{"formula": "V2Mg4O9", "sg": "P-3c1, No. 165", "xc": "PBE+U", "lattice constant a [Å]": 5.084, "lattice constant c [Å]": 13.79}
{"formula": "W2MoS3Se3", "case": "nanosheet", "xc": "rVV10", "theoretical band gap [eV]": 1.71}
{"formula": "Ti2FeS2Se2", "sg": "C2/m, No. 12", "xc": "revPBE", "density of states within about 0.2 eV of the Fermi level [states/eV per atom]": 0.557}
{"formula": "MgCdZnS3", "sg": "P3m1", "xc": "PBE", "formation energy [eV/atom]": -0.93}
{"formula": "WZrN", "sg": "P3m1, No. 156", "xc": "SevenNet-0 (machine-learned potential)", "remark": "without LO-TO splitting", "highest zone-center phonon frequency [cm-1]": 480}
{"formula": "Sc5InN6", "sg": "Cm, No. 8", "xc": "PET-OMAD-S (machine-learned potential)", "formation energy [eV/atom]": -1.61}
{"formula": "ZnCuS2", "sg": "P3m1, No. 156", "case": "+1% isotropic strain within the (0001) plane", "xc": "WC", "theoretical band gap [eV]": 0.00}
{"formula": "Zn5MgS6", "sg": "Cm, No. 8", "case": "pressure: 4 GPa", "xc": "PBE0@PBE", "theoretical band gap [eV]": 4.33}
{"formula": "ScSb3Se2Te4", "case": "nanosheet", "xc": "PBE", "mean distance to the nearest neighbour [Å]": 2.843, "height between the outermost atoms [Å]": 7.088, "lattice constant a [Å]": 4.162, "lattice constant b [Å]": 7.353, "mean distance from the Sc site to its 6 nearest neighbours [Å]": 2.877}
{"formula": "HgK", "sg": "P-1, No. 2", "case": "+3% (001) biaxial strain, out-of-plane dimension fixed", "xc": "PBEsol", "density of states within about 0.2 eV of the Fermi level [states/eV per atom]": 0.469, "energy relative to the unstrained cell [meV/atom]": 4.818, "mean in-plane stress, positive in tension [GPa]": 0.665}
{"formula": "CdPbSSe", "sg": "P63mc, No. 186", "case": "uniaxially strained by -2.25% along [0001], zero transverse strain", "xc": "GLLB-SC", "theoretical band gap [eV]": 2.17}
{"formula": "Nb5N6", "sg": "P63/mcm, No. 193", "xc": "rev-vdW-DF2", "remark": "doubtful", "density of states within about 0.4 eV of the Fermi level [states/eV per atom]": 0.284}
{"formula": "AgInSe", "sg": "Pmmm, No. 47", "case": "pressure: 15 GPa", "xc": "PBE+D4", "density of states within about 0.4 eV of the Fermi level [states/eV per atom]": 0.374}
{"formula": "Ir5Ni2Pt", "sg": "Pm", "case": "at 6 GPa", "xc": "PW91", "density of states within about 0.2 eV of the Fermi level [states/eV per atom]": 1.324}
{"formula": "AlGa2As3", "sg": "Cc, No. 9", "xc": "GFN1-xTB (tight binding)", "volume [Å³/atom]": 23.2}
{"formula": "TiCo2Cu", "sg": "P3m1", "xc": "EAM (force field)", "bulk modulus [GPa]": 119}
{"formula": "In2SeS", "case": "sheet, -1.2% biaxial strain in its plane", "xc": "PBEsol", "lowest optical phonon at the zone centre (negative if imaginary) [cm⁻¹]": 34.23}
{"formula": "Sn4SiC3", "sg": "Pmm2, No. 25", "xc": "LDA", "theoretical band gap [eV]": 0.00}
{"formula": "Bi2Te2Se", "sg": "R-3m, No. 166", "case": "-2% isotropic strain within the (0001) plane", "xc": "GFN1-xTB (tight binding)", "volume [Å³/atom]": 28.2}
{"formula": "Co2PtSi6", "sg": "P-3m1, No. 164", "xc": "PET-OMat-S (machine-learned potential)", "remark": "without LO-TO splitting", "highest zone-center phonon frequency [cm-1]": 379}
{"formula": "WTiC", "sg": "R3m", "xc": "PBEsol", "resistivity times mean free path, ρλ (in the basal plane) [10⁻¹⁶ Ω m²]": 13.44, "resistivity times mean free path, ρλ (along c) [10⁻¹⁶ Ω m²]": 12.68}
{"formula": "NbAlBa2O6", "sg": "P4/mmm, No. 123", "xc": "PBE", "remark": "doubtful", "mean electron effective mass [m_e]": 0.43}
{"formula": "Pt12FeMn3", "sg": "P4/mmm, No. 123", "xc": "LDA", "formation energy [eV/atom]": -0.20}
{"formula": "ScGa2B3N6", "sg": "P3m1, No. 156", "xc": "PET-OMat-S (machine-learned potential)", "lowest optical phonon at the zone centre (negative if imaginary) [cm⁻¹]": -100.4}